Simulation summary

Calculations on the (010) surface of CrMnAs2 in Pmc21 (18.2 Å film) with LDA yield a net spin moment of 0.92 μB/atom.

With PBEsol, we obtain for a neutral Ga-on-In antisite defect (site 1 of 2) in Al₂GaInN₄ in Cm, monoclinic (32-atom supercell, elemental reference states) a formation energy E<sub>f</sub> of -1.42 eV.

Calculations on a neutral silicon antisite on the tin site (SiSn) in Sn<sub>2</sub>GeSiO<sub>8</sub> in No. 5 (24-atom supercell) with HSE06@PBE yield a theoretical maximum bandgap in the neighbourhood of the Fermi energy of 4.810 eV and a theoretical highest occupied to lowest unoccupied eigenvalue gap of 4.810 eV.

With PBEsol, we obtain for a neutral oxygen-site vacancy (v<sub>O</sub>) (5-fold site) in MgV<sub>2</sub>O<sub>6</sub> in No. 12 (27-atom supercell) a net spin magnetic moment per cell of 2 μ_B and a maximum spin magnetic moment on a single atom of 0.842 μ_B.

Calculations on a (0 1 0)-oriented HfZrO<sub>4</sub> surface in No. 7 (t<sub>film</sub> = 10.5 Å) with PBEsol yield a mean NN distance of 2.009 Å, a film thickness measured between the outermost atomic centers of 10.07 Å and a min. internuclear distance of 1.979 Å.

Calculations on nitrogen on the oxygen site (NO) (site 2 of 4) in Ba<sub>2</sub>SrZr<sub>2</sub>SnO<sub>9</sub> in No. 65 (sublattice concentration 1/18) with r2SCAN+rVV10 (remark: doubtful: it includes the strain energy of another functional's geometry) yield a substitution energy E<sub>sub</sub> of 5.28 eV.

Calculations on the (11-20) surface of Ga3SbAs2 in P3m1 (8.4 Å film) with HSEsol yield a CBM depth below vacuum of 3.84 eV.

With PBEsol, we obtain for Ga<sub>6</sub>As<sub>5</sub>N in No. 157 an arithmetic mean of the Voigt and Reuss shear moduli of 46.13 GPa, an isotropic Young's modulus in the Voigt–Reuss–Hill (VRH) scheme of 116.0 GPa, a highest Gamma-point phonon wavenumber of the calculated cell of 533.5 cm-1, a formation energy referenced to the P63mc phases of GaN and GaAs of 78.05 meV per atom, a polycrystalline Poisson's ratio ν (Hill average) of 0.258 and a theoretical Vickers hardness (H<sub>v</sub>, empirical model) of 6.966 GPa.